Q: What does MACE-MPA-0 (machine-learned potential) give for Co₂AgPd₂Si₅ (space group P4mm, tetragonal) (remark: doubtful: it relaxed to a cell whose proportions differ from the given one's by over 8%)?
A: The E_f is -0.19 eV per atom.

Task: estimate the DFT (PBE) result for CdPd (space group Pm-3m).
Answer: D(E) averaged from about 0.2 eV below to about 0.2 eV above EF 0.419 states/eV per atom, Fermi-surface average of vF 7.681 10⁵ m/s, c11 106.6 GPa, c12 113.0 GPa and c44 64.08 GPa

Task: estimate the SCAN result for LaIn₃ (space group Pm3̄m, cubic).
Answer: D(E) averaged from about 0.2 eV below to about 0.2 eV above EF 0.491 states/eV per atom and Fermi-surface average of vF 6.445 10⁵ m/s

Task: estimate the CHGNet 0.3.0 (machine-learned potential) result for ZrNbCN (space group P4/mmm, tetragonal) (uniaxial strain ε = -1.5% along [001]).
Answer: lowest zone-center optical phonon frequency (negative if imaginary) 97.61 cm⁻¹

Measurements on CdS (α, wurtzite, P63mc) find a formation enthalpy of -34.5 kcal/mol (298 K).
Task: estimate the PET-OMAD-S (machine-learned potential) result for CdS (cadmium sulfide) (space group P3₁21, trigonal).
Answer: E_f -0.55 eV per atom

Task: estimate the DFT (PBEsol) result for LaScO3 (space group P3m1).
Answer: lowest zone-center optical phonon frequency (negative if imaginary) 133.3 cm⁻¹

Task: estimate the RPBE result for Ru₂RhCoAl₄ (space group P4/mmm, tetragonal) (remark: doubtful).
Answer: D(E) averaged from about 0.2 eV below to about 0.2 eV above EF 0.478 states/eV per atom

Task: estimate the DFT (PBE) result for Cd3AlGaSnO8 (space group Cm) (-1% biaxial strain in the (010) plane) (remark: doubtful).
Answer: hole conductivity effective mass (directional harmonic mean) 4.721 mₑ

Task: estimate the GFN1-xTB (tight binding) result for B₇N₄P₃ (space group R3m, rhombohedral) ((0001) in-plane biaxial strain of +1.5%).
Answer: total energy per atom referenced to zero strain 6.130 meV atom⁻¹ and half-trace of the in-plane stress tensor (compression negative) 7.494 GPa

Task: estimate the revPBE result for Ti₃V₂CN₄ (space group R3̄m, rhombohedral) (remark: doubtful: it includes the strain energy of another functional's geometry).
Answer: E_f -1.18 eV per atom

Q: What does DFT (PBEsol) give for CaCdS2O8 (space group Amm2) (remark: doubtful)?
A: The hole conductivity effective mass (directional harmonic mean) is 3.402 mₑ.

Q: What does r2SCAN meta-GGA give for Ba3HfZr2O9 (space group P4/mmm)?
A: The E_f is -3.69 eV per atom.